First-principles data

ωB97X-D3(BJ) gives TaBr5 + SiF2 → Ta(SiBrF2)Br4 (insertion, gas phase) a Hirshfeld (stockholder) charge of tantalum in the product of 0.37 e and a Hirshfeld (stockholder) charge of silicon in the product of 0.33 e.
ωB97X-D3(BJ) predicts that the gas-phase addition Ta((CH3)3CN)(N(CH3)2)3 + H2O → Ta((CH3)3CNH)(N(CH3)2)3(OH) has a Hirshfeld (stockholder) charge of tantalum in the product of 0.75 e.
ωB97X-D3(BJ) predicts that the gas-phase reaction Ta((CH3)3CN)(N(CH3)2)3 + NH3 → Ta((CH3)3CNH)(N(CH3)2)3(NH2) has a Hirshfeld (stockholder) charge of tantalum in the product of 0.72 e.
ωB97X-D3(BJ) gives TaI5 + SiCl2 → Ta(SiCl2I)I4 (insertion, gas phase) (remark: the bond is only partly broken in the product) a Hirshfeld (stockholder) charge of tantalum in the product of 0.24 e and a Hirshfeld (stockholder) charge of silicon in the product of 0.16 e.
ωB97X-D3(BJ) gives TaCl5 + SiH2 → Ta(SiH2Cl)Cl4 (insertion, gas phase) (remark: the bond is only partly broken in the product) a Hirshfeld (stockholder) charge of tantalum in the product of 0.46 e and a Hirshfeld (stockholder) charge of silicon in the product of 0.20 e.
ωB97X-D3(BJ) gives the gas-phase addition Ta((CH3)3CN)(N(CH3)2)3 + HI → Ta((CH3)3CNH)(N(CH3)2)3I a Hirshfeld (stockholder) charge of tantalum in the product of 0.68 e.
ωB97X-D3(BJ) predicts that TaF5 + SiF2 → Ta(SiF3)F4 (insertion, gas phase) has a Hirshfeld (stockholder) charge of tantalum in the product of 0.88 e and a Hirshfeld (stockholder) charge of silicon in the product of 0.45 e.